Computed values

With r2SCAN+D3(BJ)-ATM+SOC, we obtain for SrLa2Ag (110) (P4mm) (thickness t = 10.6 Å) a work function φ of 2.69 eV.
With DFT-HSE06, we obtain for As substituting for Al (next to 2 Al and 10 Pt) in Pt5Al3 (Pbam) (1 in 12) an energy of substitution of 3.06 eV.